First-principles data

At the BLYP level, Ti2Cu3Ga (space group Cmmm) shows a D(E) averaged from about 0.2 eV below to about 0.2 eV above EF of 1.028 states/eV per atom, a spin polarization around the Fermi energy of 15.31 % and a maximum local spin moment of 0.710 μB.